DFT results

crystal, case, method, remark, result
"SiH2(NMe2)2 adsorbed on Si(100)-(2×1), with one H on each dimer atom", "non-dissociative adsorption, θ = 0.85 nm⁻²", rev-vdW-DF2//r2SCAN+rVV10, not checked against measurements, "electronic adsorption energy ΔE_ads, exothermic negative -0.48 eV"
a-HfO₂-coated a-In₂O₃, model's 38 O atoms bonded to three Hf in the amorphous HfO2 in a stack, PBEsol on HSE06 geometries, atoms' shifts narrowly missed their lab check; one small model of the interface; includes this model's interface dipole, mean initial-state O 1s binding energy shift relative to the average in the amorphous In₂O₃ interior -0.32 eV; minimum initial-state O 1s core-level shift relative to the mean line inside the amorphous In₂O₃ -0.77 eV; maximum initial-state O 1s binding energy minus the corresponding average inside the amorphous In₂O₃ 0.14 eV
α-quartz SiO₂, "B-Al pair (B_{Si}–Al_{Si}), charge -1, spin 1/2, about C1 symmetry, nucleus: Si with 4 O at 1.59 to 1.63 Å, 3.24 Å from the atom with the most spin", PBEsol on HSE06 geometries, "HSE06, which gave the structure, may spread the hole too far; the isotropic part lacks core polarization", ²⁹Si isotropic hyperfine coupling constant 2.72 MHz; b(²⁹Si) (A∥ = a + 2b) -0.44 MHz
clean m-WO₃(001), surface O atom (bonded to W; level with the surface's top heavy atom; one of 4 alike), HSE06 ΔSCF on r2SCAN+rVV10 geometries, "its lab check passed, but had no case like this", "O 1s BE (vs. E_vac, one-point calibration to experiment) 537.11 eV; O 1s chemical shift referenced to the substrate's own O 1s line 0.13 eV"